Simulation summary

compound  symmetry  functional  ΔE_f [eV/atom]
Cs3Cu2Cl5  Pnma  r2SCAN+rVV10  -1.67